DFT results

## AlHI<sub>2</sub> surface species on a NiAl(100) slab with aluminum termination
r2SCAN+rVV10//rev-vdW-DF2 results
remark: the same calculation in rev-vdW-DF2 missed its lab check on binding energies
harmonic free energy of adsorption at 10 Pa (200 °C): -1.74 eV
harmonic free energy of adsorption at 10 Pa (300 °C): -1.48 eV
harmonic free energy of adsorption at 10 Pa (400 °C): -1.22 eV